DFT results

| formula | space group | case | functional | remark | result |
|---|---|---|---|---|---|
| 4H-silicon carbide | - | beryllium incorporated on the silicon sublattice neighboring chlorine incorporated on the carbon sublattice (BeSi–ClC), 4H polytype, charge +1, on the C site with 4 Si at 1.89 Å and the Si site with 4 C at 1.89 to 1.90 Å, atom: Be with 3 C at 1.80 to 1.81 Å and 1 Cl at 2.25 Å, part of the defect | r²SCAN ΔSCF | such values missed their lab check, which had only other elements; functionals differ on Be's initial-state shifts | initial-state contribution to the Be 1s core-level shift relative to substitutional Be on the Si site in charge state -2 1.52 eV; final-state contribution to the Be 1s core-level shift relative to Be on the Si site in charge state -2 0.31 eV |
| indium(III) phosphide (InP) | - | beryllium incorporated on the indium sublattice neighboring a phosphorus-site vacancy (BeIn–VP), charge +2, atom: Be with 3 P at 2.14 Å, part of the defect | r²SCAN ΔSCF | such values missed their lab check, which had only other elements; one k-point can split like atoms by about 0.3 eV; functionals differ on Be's initial-state shifts | initial-state contribution to the Be 1s core-level shift relative to substitutional Be on the In site in charge state -1 0.81 eV; final-state contribution to the Be 1s core-level shift relative to Be on the In site in charge state -1 0.18 eV |
| wurtzite GaN | P63mc | B on Ga's site next to interstitial Be, charge +2, atom: Be with 4 N at 1.64 to 1.86 Å, 1 B at 1.89 Å and 3 Ga at 2.30 to 2.46 Å, part of the defect | r²SCAN ΔSCF | such values missed their lab check, which had only other elements; functionals differ on Be's initial-state shifts | initial-state contribution to the Be 1s core-level shift relative to substitutional Be on the Ga site in charge state -1 2.41 eV; final-state contribution to the Be 1s core-level shift relative to Be on the Ga site in charge state -1 -0.08 eV |